Calculated properties

Y6AuTe2 [P-62m] | r2SCAN+rVV10 | NN Y–Au separation 2.91 angstrom | NN Y–Te separation 3.21 angstrom
Rb2CuHgCl5 [Cmc2_1] | r2SCAN+rVV10 | NN Cu–Cl separation 2.23 angstrom | NN Hg–Cl separation 2.54 angstrom | NN Rb–Cl separation 3.15 angstrom
PdAuZn2 [P4/mmm] | DFT-r2SCAN | NN Pd–Zn separation 2.63 angstrom | NN Au–Zn separation 2.73 angstrom
RaPo [Fm-3m] | r2SCAN+rVV10 | NN Ra–Po separation 3.67 angstrom
Sr3ZnCoO6 [P-1] | r2SCAN+U | NN Co–O separation 1.89 angstrom | NN Zn–O separation 2.11 angstrom | NN Sr–O separation 2.50 angstrom
RbCaMnCl5 [C2/c] | r2SCAN+U+rVV10 | NN Mn–Cl separation 2.37 angstrom | NN Ca–Cl separation 2.62 angstrom | NN Rb–Cl separation 3.17 angstrom
BaIn2SnBi2 [Pmc21] | r2SCAN+rVV10 | NN In–Bi separation 3.01 angstrom | NN Sn–Bi separation 3.10 angstrom | closest In–In contact distance 3.49 angstrom | NN Ba–In separation 3.54 angstrom
Nb2Pd [Fmmm] | DFT-r2SCAN | NN Nb–Pd separation 2.78 angstrom
NaCl-type neptunium antimonide | r2SCAN+rVV10 | NN Np–Sb separation 3.16 angstrom
Mn2PtSe6 [C2/m] | r2SCAN+rVV10 | NN Mn–Se separation 2.48 angstrom | NN Pt–Se separation 2.50 angstrom
Cs2ZnPo2 [Ibam] | r2SCAN+rVV10 | NN Zn–Po separation 2.79 angstrom | NN Cs–Zn separation 3.83 angstrom
Hg2TeO5 [Pna2_1] | DFT-r2SCAN | NN Te–O separation 1.89 angstrom | NN Hg–O separation 2.05 angstrom
TlFe2Cl6 [C2] | r2SCAN+U+rVV10 | NN Fe–Cl separation 2.17 angstrom | NN Tl–Cl separation 3.04 angstrom
TiGe2O6 [C2/c] | DFT-r2SCAN | NN Ge–O separation 1.73 angstrom | NN Ti–O separation 1.82 angstrom
TlSbH2Cl8 [P-1] | r2SCAN+rVV10 | NN H–Cl separation 1.30 angstrom | NN Sb–Cl separation 2.38 angstrom | NN Tl–Cl separation 3.16 angstrom
Cu2Mo3Se4 [P-1] | DFT-r2SCAN | NN Cu–Se separation 2.35 angstrom | NN Mo–Se separation 2.56 angstrom
C7H6F2 [P2_1/c] | r2SCAN+rVV10 | NN C–H separation 1.08 angstrom | NN C–F separation 1.38 angstrom | closest C–C contact distance 1.39 angstrom
La2CoRu3 [R-3m] | DFT-r2SCAN | NN Co–Ru separation 2.69 angstrom | NN La–Ru separation 3.15 angstrom
Rb4OBrCl [Cmcm] | r2SCAN+rVV10 | NN Rb–O separation 2.65 angstrom | NN Rb–Cl separation 3.38 angstrom | NN Rb–Br separation 3.41 angstrom
Na2Nb2O5Cl2 [I4/mmm] | DFT-r2SCAN | NN Nb–O separation 1.89 angstrom | NN Na–O separation 2.68 angstrom | NN Nb–Cl separation 2.73 angstrom
Y2Rh5ZnB2 [P4/mbm] | DFT-r2SCAN | NN Rh–B separation 2.22 angstrom | NN Y–B separation 2.68 angstrom | NN Rh–Zn separation 2.70 angstrom
Sc4Pd2Cu [R-3m] | DFT-r2SCAN | NN Sc–Pd separation 2.78 angstrom | NN Sc–Cu separation 2.82 angstrom
orthorhombic rubidium ferrite | r2SCAN+U | NN Fe–O separation 1.87 angstrom | NN Rb–O separation 2.83 angstrom
C10H6Br4Cl2CoN2 [P-4b2] | r2SCAN+rVV10 | NN C–H separation 1.08 angstrom | NN C–N separation 1.34 angstrom | closest C–C contact distance 1.38 angstrom | NN C–Br separation 1.89 angstrom | NN Co–N separation 2.16 angstrom | NN Co–Cl separation 2.47 angstrom